Simulation summary

A substitutional Li impurity at the Pd site (Li(Pd)) (next to 2 Pd, 8 Si and 4 Ti) in TiMoPd₂Si₄ (space group P4/mmm) (1/8 substitution) was studied in DFT-PBEsol, where its electronic density of states near the Fermi level (within about 0.4 eV) equals 0.449 states/eV per atom.

Within vdW-DF-C09, the neutral Cd self-interstitial (Cdᵢ) in Hf₂AgCd (space group P4mm) (32-atom supercell at -1.5% (001) epitaxial strain) is found to have an electronic density of states near the Fermi level (within about 0.4 eV) of 0.499 states/eV per atom.

Within DFT-PBE, a substitutional Ti impurity at the Hf site (Ti(Hf)) in BaHfAl₄ (space group F4̄3m) (1/4 substitution) (remark: doubtful) is found to have an electronic density of states near the Fermi level (within about 0.4 eV) of 0.604 states/eV per atom, a total spin magnetic moment of the cell of 2.353 μB and a largest atomic spin magnetic moment of 1.040 μB.

YHf2Zr (space group Pmm2) was studied in DFT-PBEsol, where its electronic density of states near the Fermi level (within about 0.4 eV) equals 0.966 states/eV per atom.

Within DFT-PBE, rock-salt NbC (space group Fm-3m) is found to have an electronic density of states near the Fermi level (within about 0.4 eV) of 0.356 states/eV per atom.

Within r2SCAN+rVV10, Ge substituting for Si in LuRu2Si2 (space group I4/mmm) (1 in 10) is found to have an electronic density of states near the Fermi level (within about 0.4 eV) of 0.431 states/eV per atom.

Within DFT (LDA), a substitutional In impurity at the Si site (In(Si)) (next to 1 Co and 3 Ni) in Co₂NiSi₆ (space group P3̄m1) (x_In = 16.7%) is found to have an electronic density of states near the Fermi level (within about 0.4 eV) of 0.354 states/eV per atom.

Within DFT-r2SCAN, a neutral O interstitial (Oᵢ) in ordered Hf₀.₈Ti₀.₂N (space group I4/mmm) (periodic cell with 50 atoms) is found to have an electronic density of states near the Fermi level (within about 0.4 eV) of 0.291 states/eV per atom.

A substitutional Fe impurity at the Ru site (Fe(Ru)) in LaRuSi (space group P4/nmm) (1/8 substitution) was studied in DFT-PBE, where its electronic density of states near the Fermi level (within about 0.4 eV) equals 0.676 states/eV per atom.

A substitutional Ga impurity at the Al site (Ga(Al)) in Heusler VMn₂Al (space group Fm3̄m) (1/8 substitution) was studied in DFT-PBE (remark: doubtful), where its electronic density of states near the Fermi level (within about 0.4 eV) equals 0.682 states/eV per atom, its spin polarisation of the electronic states near the Fermi level equals -81.05 %, its total spin magnetic moment of the cell equals 15.95 μB and its largest atomic spin magnetic moment equals 1.423 μB.

Within DFT-PBEsol, VCoSb (space group F4̄3m) (remark: doubtful) is found to have an electronic density of states near the Fermi level (within about 0.4 eV) of 1.012 states/eV per atom and a spin polarisation of the electronic states near the Fermi level of 82.48 %.

Within DFT-PBEsol, a substitutional As impurity at the Si site (As(Si)) (14-fold site) in TiTaSi₄ (space group F222) (1/24 substitution) is found to have an electronic density of states near the Fermi level (within about 0.4 eV) of 0.294 states/eV per atom.

Within DFT-r2SCAN, a neutral Th vacancy (V(Th)) in Th₂Ga (space group I4/mcm) (periodic cell with 24 atoms) is found to have an electronic density of states near the Fermi level (within about 0.4 eV) of 1.073 states/eV per atom.

C₂Si₃ (space group Cm) was studied in DFT-r2SCAN, where its electronic density of states near the Fermi level (within about 0.4 eV) equals 0.108 states/eV per atom.

Within PBE+D4, Cd₄Mg₂S₃Se₃ (space group P3̄m1) (remark: doubtful) is found to have an electronic density of states near the Fermi level (within about 0.4 eV) of 0.082 states/eV per atom.

Within AM05, a substitutional Hf impurity at the Zr site (Hf(Zr)) in ZrMoN₂ (space group P6̄m2) (x_Hf = 25%) is found to have an electronic density of states near the Fermi level (within about 0.4 eV) of 0.534 states/eV per atom.

Within TPSS, a neutral Sn vacancy (V(Sn)) in ordered Sn₀.₂₅Ge₀.₇₅ (space group P6₃mc) (periodic cell with 32 atoms) is found to have an electronic density of states near the Fermi level (within about 0.4 eV) of 0.227 states/eV per atom.

Within PBE+D3(BJ), a substitutional Nb impurity at the Zr site (Nb(Zr)) in ordered Hf₀.₅Zr₀.₅Se₁.₅Te₀.₅ (space group Pm) (1/4 substitution) (remark: doubtful) is found to have an electronic density of states near the Fermi level (within about 0.4 eV) of 0.309 states/eV per atom.

ordered Sb₂Se₀.₅STe₁.₅ (space group Cm) was studied in rSCAN, where its electronic density of states near the Fermi level (within about 0.4 eV) equals 0.269 states/eV per atom.

TaWSSe3 (space group P3m1) was studied in optB88-vdW, where its electronic density of states near the Fermi level (within about 0.4 eV) equals 0.355 states/eV per atom.

Within SCAN, Zr₂Ga (space group I4/mcm) is found to have an electronic density of states near the Fermi level (within about 0.4 eV) of 0.949 states/eV per atom.

RbCd₄As₃ (space group C2/m) was studied in DFT-PBEsol (remark: doubtful), where its electronic density of states near the Fermi level (within about 0.4 eV) equals 0.086 states/eV per atom.

TaVNbWO₈ (space group Imm2) was studied in DFT-PBE, where its electronic density of states near the Fermi level (within about 0.4 eV) equals 0.356 states/eV per atom.

Within DFT-r2SCAN, a substitutional Mg impurity at the In site (Mg(In)) in CoCuInSb (space group Pmn2₁) (1/8 substitution) is found to have an electronic density of states near the Fermi level (within about 0.4 eV) of 0.559 states/eV per atom.

TiMoGe₂Si₂ (space group C2) was studied in DFT-PBE, where its electronic density of states near the Fermi level (within about 0.4 eV) equals 0.400 states/eV per atom.

Within DFT-PBEsol, a neutral Ge vacancy (V(Ge)) in PdNiGe (space group P4/nmm) (periodic cell with 24 atoms) is found to have an electronic density of states near the Fermi level (within about 0.4 eV) of 0.408 states/eV per atom.

Within DFT-PBEsol, a neutral P vacancy (V(P)) in beta-BaZn₂P₂ (periodic cell with 25 atoms) (remark: doubtful) is found to have an electronic density of states near the Fermi level (within about 0.4 eV) of 0.141 states/eV per atom.

A neutral Ta vacancy in TaWC (space group P3m1) (27-atom cell) was studied in DFT-PBEsol, where its electronic density of states near the Fermi level (within about 0.4 eV) equals 0.430 states/eV per atom.

WTiSe₄ (space group Pmma) was studied in GFN1-xTB (tight binding) (remark: doubtful: it relaxed to a cell whose proportions differ from the given one's by over 8%), where its electronic density of states near the Fermi level (within about 0.4 eV) equals 0.832 states/eV per atom and its maximum phonon frequency at Γ (simulation cell) equals 292.8 cm^-1.

Within DFT-r2SCAN, a neutral Co-on-Si antisite (Co(Si)) in fluorite-type CoSi₂ (periodic cell with 24 atoms) is found to have an electronic density of states near the Fermi level (within about 0.4 eV) of 0.368 states/eV per atom, a spin polarisation of the electronic states near the Fermi level of 7.40 %, a total spin magnetic moment of the cell of 1.841 μB and a largest atomic spin magnetic moment of 1.677 μB.

A neutral Ru-on-Ni antisite in RuNiAl3 (space group I4mm) (25-atom cell) was studied in DFT-PBE, where its electronic density of states near the Fermi level (within about 0.4 eV) equals 0.320 states/eV per atom.

Zn substituting for Al (next to 9 Al and 2 Ru) in RuCuAl12 (space group Amm2) (1 in 48) was studied in DFT-PBE, where its electronic density of states near the Fermi level (within about 0.4 eV) equals 0.400 states/eV per atom.